Computed values

compound & symmetry & system & method & CBM effective mass [m_e] \\
\hline
BaSrZrTiO$_6$ & F$\bar{4}$3m & - & PBE & 0.63 \\
Li2BiSbO6 & R3 & - & vdW-DF-cx & 0.42 \\
MgZn$_2$CdO$_4$ & Pm & - & PBEsol & 0.14 \\
gallium(II) sulfide (GaS) & P6$_3$mc & 2D sheet, 2 ML & RPBE+D3 & 0.55 \\